DFT results

Calculations on the Fm$\bar{3}$m KBr (100)/Pnma SrGd$_2$O$_4$ (001) interface with r²SCAN+rVV10 with HSE06 band edges (remark: 4f levels left out) yield a valence band offset ΔE$_v$ (positive if lower in the substrate) of -0.81 eV and a conduction band offset ΔE$_c$ (positive if lower in the substrate) of -0.38 eV.
Calculations on crystalline V$_3$Al/HfSiO$_4$, with 4.5 O/nm² at the interface with r²SCAN with HSE06 band edges (remark: a learned potential made the glass; doubtful) yield a p-type SBH of 4.388 eV.
Calculations on the KNbO$_3$/Pb$_{0.5}$Ba$_{0.5}$TiO$_3$ heterojunction on a (001) KTaO$_3$ substrate with a dielectric-dependent hybrid + spin-orbit coupling yield a valence band offset ΔE$_v$ (positive if lower in the second layer) of -0.673 eV, a calculated energy gap of the first layer of 2.902 eV and a calculated energy gap of the second layer of 2.585 eV.
With r²SCAN with HSE06's opening, we obtain for amorphous SiO2/largely crystalline HfO2 with an oxide layer of 75% Sr and 25% In (remark: a learned potential made the glass) a calculated electronic band gap of the slab model of 4.419 eV.